[hybrid DFT (HSE06)] monoclinic Ge1 Mn1 O3(010) (C2/c), terminated by 2 O over Mn, from the bulk band edges: ionization potential = 6.31 eV
[r2SCAN with HSE06 band edges] monoclinic B10 H4 K4 O19 (C2/c), Cl_O defect, 8f site at (0.02, 0.21, 0.63), most favorable growth conditions for the defect: midgap formation energy = 3.57 eV
[DD-RSH-CAM] andalusite (Al2SiO5), H_i defect: (+1/-1) charge transition level above the VBM = 6.39 eV, (+1/-1) charge transition level below the CBM = 3.00 eV
[r2SCAN with HSE06 band edges] hexagonal F6 Rb2 Th1 (P-62m), Th_Rb defect: (+3/+2) charge transition level above the VBM = 7.23 eV, (+3/+2) charge transition level below the CBM = 1.50 eV, (0/-1) charge transition level above the VBM = 8.23 eV, (0/-1) charge transition level below the CBM = 0.49 eV
[r2SCAN+rVV10 with HSE06 band edges] monoclinic Cd1 Hg2 S3 (Cc), V_Hg defect, Wyckoff position 4a (0, 0.25, 0.5) (remark: further charges may be stable): zero-phonon line energy E_ZPL for capture of a hole by the defect with charge +1 = 0.51 eV, lattice relaxation energy for hole capture by the +1 charge state = 0.82 eV
[r2SCAN with HSE06 band edges] orthorhombic Ge1 O4 Sr2 (Pna2_1), H_i defect, growth conditions giving the lowest defect formation energy: midgap formation energy = 0.64 eV
[DFT (r2SCAN)] rhombohedral C5 Hf4 Ta1(10-11) (R-3m), terminated by a half-occupied layer of C over Hf, C, Hf, C and Ta: work function φ = 3.98 eV
[DFT (r2SCAN)] orthorhombic O3 Sr1 Ti1 (Imma), V_Sr⁰ defect, in the strontium-rich limit: energy of formation = 9.41 eV